Simulation summary

Calculations on NH3 adsorbed on CH3-precovered Ru(0001) with 6.9 CH3 per nm² (1.02 nm² cell) with rev-vdW-DF2 yield a net Bader charge on the adsorbate of 0.12 e, a work function change on adsorption of -0.32 eV and a highest harmonic wavenumber of the adsorbate of 3435 cm-1.
Calculations on MoH2Cp2 adsorbed on Mo(110) precovered with 11.4 H per nm² (1.75 nm² cell) with rev-vdW-DF2 (remark: an adsorbate's ring lies on the surface, and has nearly left its metal; an adsorbed state may be short-lived) yield a net Bader charge on the adsorbate of -1.13 e.
With rev-vdW-DF2, we obtain for CF3C(O)O adsorbed on F-precovered Ir(111) with 7.8 F atoms per nm² (1.03 nm² cell) a net Bader charge on the adsorbate of -0.37 e, a work function change on adsorption of -0.19 eV and a highest harmonic wavenumber of the adsorbate of 1495 cm-1.
With rev-vdW-DF2, we obtain for atomic H on MeCp-precovered (2.5 nm⁻²) Rh(111) (1.57 nm² cell) a net Bader charge on the adsorbate of -0.18 e, a work function change on adsorption of 0.01 eV and a highest harmonic wavenumber of the adsorbate of 1161 cm-1.
Calculations on MoCl5 on Si(100)-(2×1) with each dimer atom capped by a single F (coverage 0.85 per nm², intact) with r2SCAN+rVV10 (remark: at best metastable, as a reacted form is lower in r2SCAN+rVV10) yield a net Bader charge on the adsorbate of 0.02 e, a vacuum level shift on adsorption of -0.48 eV and a magnitude of the adsorbate's Hirshfeld spin moment of 1.00 μB.